Simulation summary

At the HSE06+D3 level, CuC2N3 (Cmcm) (+1% biaxial strain in the (001) plane) shows a volume of 14.8 Å³ per atom.
According to r2SCAN meta-GGA, Ti8Mo2NiPt (I4/mmm) (-1.5% biaxial strain in the (100) plane) (remark: without LO-TO splitting) has a top zone-centre optical mode of 302 cm-1.